Crystal  Theory  Remark  Ballistic conductance per unit area across the (111) plane [×10¹⁵ S/m²]  Mean ballistic G/A, averaged over all planes [×10¹⁵ S/m²]
CrB-type ScSi  LAK  not checked against measurements  0.610  0.504